HSE06 gives Y on the Si site in low quartz (silicon(IV) oxide) (charge +1, spin 1, about C1 symmetry, nucleus: O with 2 Si at 1.61 Å, 2.6 Å from the atom with the most spin) (remark: a lower, rearranged state exists) a principal ¹⁷O hyperfine value (smallest in size) of -4.93 MHz, a principal ¹⁷O hyperfine value (middle in size) of -5.08 MHz, a principal ¹⁷O hyperfine value (largest in size) of -10.9 MHz and a core-polarization part of the isotropic ¹⁷O hyperfine coupling of 1.36 MHz. HSE06 gives Y on Hf's site in monoclinic HfO2 [P21/c] (charge +1, spin 1, about C1 symmetry, nucleus: O with 3 Hf at 2.09 to 2.25 Å and 1 O at 2.38 Å, 3.87 Å from the atom with the most spin) (remark: a lower, rearranged state exists) a principal ¹⁷O hyperfine value (smallest in size) of 11.4 MHz, a principal ¹⁷O hyperfine value (middle in size) of 11.9 MHz, a principal ¹⁷O hyperfine value (largest in size) of -97.6 MHz and a core-polarization part of the isotropic ¹⁷O hyperfine coupling of 31.2 MHz. HSE06 gives a complex of Si on the Al site and a H interstitial defect in alpha-aluminium oxide (charge -1, spin 1/2, about C3 symmetry, nucleus: O with 1 Si at 1.80 Å and 3 Al at 1.87 to 1.96 Å, 1.8 Å from the atom with the most spin, mean of 3 alike) a principal ¹⁷O hyperfine value (smallest in size) of -88.0 MHz, a principal ¹⁷O hyperfine value (middle in size) of -88.8 MHz, a principal ¹⁷O hyperfine value (largest in size) of -121 MHz and a core-polarization part of the isotropic ¹⁷O hyperfine coupling of 7.02 MHz.